Simulation summary

- tetragonal TiAlN₂(001) [rock salt (100)]/wolframite InNbO₄(110) junction: r2SCAN+rVV10 (remark: this method failed a lab check: work of separation) work of separation 2.21 J/m²
- bcc Mo(100)/palmierite-type Ba₃V₂O₈(01-12) junction: r2SCAN+rVV10 shortest distance across 1.99 Å, interface dipole 1.48 eV